Calculated properties

| crystal | space group | case | theory | remark | result | experiment |
|---|---|---|---|---|---|---|
| AlAgHBr3 | P1 | - | BLYP | doubtful: it includes the strain energy of another functional's geometry | formation energy -0.8 eV per atom | - |
| ZnSnPb5Se7 | R3m | - | PBEsol | - | volume 27 Å³ per atom | - |
| actinium sesquioxide (Ac2O3) | P-3m1 | - | HSE06 | - | lattice constant a 4.077 Å; lattice constant c 6.319 Å; density 9.166 g/cm³; mean distance to the nearest neighbour 2.527 Å; shortest distance from O to its first shell of neighbours 2.454 Å; longest distance from O to its first shell of neighbours 2.822 Å | a = 4.07, c = 6.29 Å (hexagonal La2O3 type, X-ray diffraction), density = 9.19 g/cm³ (printed as specific gravity) |
| AlRuBi2O6 | R-3m | lattice fixed to that of Bi2RuFeO6 | rSCAN | - | density of states within about 0.2 eV of the Fermi level 0.298 states/eV per atom; spin polarisation near the Fermi level -100 %; largest spin moment on one atom 0.790 μB | - |
| V3TaB4 | P-1 | - | BEEF-vdW | doubtful: it includes the strain energy of another functional's geometry | formation energy -0.8 eV per atom | - |
| spinel lithium orthomolybdate | - | - | PBEsol+U | - | bulk modulus 71 GPa | - |
| Zr2SiGe | Fm-3m | P = 12 GPa | r2SCAN | - | density of states within about 0.2 eV of the Fermi level 1.217 states/eV per atom; mean Fermi velocity 3.635 10⁵ m/s | - |
| Ni2Pt2Fe3Mn3 | P4mm | P = 3 GPa | HSE06 | - | density of states within about 0.2 eV of the Fermi level 0.300 states/eV per atom; spin polarisation near the Fermi level -27.72 %; largest spin moment on one atom 4.061 μB | - |
| CIN | Pmmn | - | HSE06+D3(BJ) | - | calculated smallest direct gap 4.928 eV | - |
| Sc5Ge3 | P6_3/mcm | uniaxial strain ε = +0.8% along [1-100] | r2SCAN+rVV10 | - | volume 20 Å³ per atom | - |
| WCuRbO4 | I-4 | +3% biaxial strain parallel to (001) | PBEsol | - | energy relative to the unstrained cell 3.740 meV/atom; mean in-plane stress, positive in tension 1.245 GPa | - |
| monoclinic benzene (C6H6) | - | P = 4 GPa | r2SCAN+rVV10 | - | calculated band gap 4.1 eV | - |
| Fe3MnSi4 | R3 | -1.6% biaxial strain parallel to (0001) | PBEsol | doubtful: the smearing may have much effect on the result | largest spin moment on one atom 0.469 μB | - |
| Mn4CuAl5 | P4/mmm | - | TASK | - | density of states within about 0.2 eV of the Fermi level 0.447 states/eV per atom; spin polarisation near the Fermi level -33.62 %; largest spin moment on one atom 3.304 μB | - |
| Sn2In3Ag3Co4 | R3m | - | r2SCAN | not the ground state; doubtful: the cell isn't fully relaxed | volume 19 Å³ per atom | - |
| BiY2S2 | I4/mmm | - | MACE-MPA-0 (machine-learned potential) | doubtful: the cell is unstable against strain in DFT | elastic constant C11 42.21 GPa; elastic constant C12 47.73 GPa; elastic constant C13 26.08 GPa; elastic constant C33 61.15 GPa; elastic constant C44 -25.54 GPa | - |
| NaBeSb | P4/nmm | - | SevenNet-0 (machine-learned potential) | - | shear modulus (Hill average) 10.38 GPa; Young's modulus (Hill average) 27.47 GPa; elastic constant C11 47.49 GPa; elastic constant C12 17.59 GPa; elastic constant C13 19.16 GPa; elastic constant C33 30.75 GPa | - |
| AlIn3P4 | R-3m | uniaxial strain ε = -3% along [0001] | LDA | - | density of states within about 0.2 eV of the Fermi level 0.476 states/eV per atom | - |
| Sn2Si5C | I-4 | biaxially strained by +3.6% in the (001) plane, cell otherwise fixed | PBE0 | - | calculated band gap 1.3 eV | - |
| Pd4Mo | I4/mmm | - | PET-MAD-S 1.6 (machine-learned potential) | - | elastic constant C44 77.96 GPa; Poisson's ratio (Hill average) 0.342; longitudinal speed of sound in a polycrystal 4.806 km/s; transverse speed of sound in a polycrystal 2.355 km/s; elastic Debye temperature 319.8 K | - |
| NiCu3Ru2W2 | Cmmm | - | r2SCAN | - | volume 13 Å³ per atom | - |
| NiCu4Si2S7 | C2 | - | r2SCAN | - | net magnetic moment 0.1 μB per atom | - |
| IrPd6Fe | P4/mmm | - | TM | doubtful | density of states within about 0.2 eV of the Fermi level 1.206 states/eV per atom; spin polarisation near the Fermi level -7.18 %; largest spin moment on one atom 3.287 μB | - |
| Cd2RbCsSbAs | P1 | - | r2SCAN | - | formation energy -0.5 eV per atom | - |
| SnIn2C | P6_3/mmc | - | r2SCAN | - | volume 20 Å³ per atom | - |
| Pb2HgMgAs4 | I-4 | - | GAM | - | bulk modulus 33 GPa | - |
| Co2La2Ge | R-3m | - | r2SCAN+rVV10 | - | calculated band gap 0.0 eV | - |
| CoRu2Ag | P4/mmm | on the lattice of CoRu2Cu | LDA | - | density of states within about 0.2 eV of the Fermi level 1.202 states/eV per atom; mean Fermi velocity 3.272 10⁵ m/s; spin polarisation near the Fermi level -15.61 %; largest spin moment on one atom 0.496 μB | - |
| HfAg3KTe4 | P-43m | - | M06-SX | - | mean electron effective mass 0.42 electron masses | - |
| Pt3Ti2CuAl6 | Cmmm | - | EAM (force field) | doubtful: it relaxed to a cell whose proportions differ from the given one's by over 8% | shear modulus (Hill average) 42.31 GPa; Young's modulus (Hill average) 115.3 GPa; Poisson's ratio (Hill average) 0.363; longitudinal speed of sound in a polycrystal 4.921 km/s; transverse speed of sound in a polycrystal 2.284 km/s; elastic Debye temperature 307.4 K | - |
| AlGa4In2P7 | R3m | - | r2SCAN | - | formation energy -0.5 eV per atom | - |
| GaNi3Co4 | I4/mmm | - | PBEsol | - | density of states within about 0.2 eV of the Fermi level 1.182 states/eV per atom; spin polarisation near the Fermi level -64.71 %; largest spin moment on one atom 1.461 μB; orbital moment of the most magnetic element 0.080 μB | - |